interstitial Si near the interface of SiO2 on Si3N4, 1.8 Å into the amorphous SiO2 from interface 1, bonded to 1 N + 2 O + 1 Si at charge +2, bonded to 2 O + 2 Si at charge 0 by r2SCAN (remark: one site in one model; a metastable level in HSE06; includes a wider rearrangement of the stack; the defect moves or rebonds away from this site; not converged with the cell's size; the same calculation in HSE06 missed its lab check) -> Et − Ev (+2/+1), a-Si3N4 1.29 eV
nitrogen vacancy near the a-Al2O3/a-Si3N4 interface, site in the amorphous Si3N4 film, 1.8 Å off interface 2, CN = 3 (Si) by TASK (remark: one site in one model; the same calculation in HSE06 missed its lab check) -> Et − Ev (+1/0), a-Si3N4 2.40 eV, Et − Ev (0/-1), a-Si3N4 2.65 eV